rev-vdW-DF2 run on monoclinic ordered Sn₀.₅Ge₀.₅C (P2₁/m, no. 11) (remark: doubtful: it includes the strain energy of another functional's geometry) finished: enthalpy of mixing ΔH_mix from the R-3m end members GeC and SnC = 31.89 meV/atom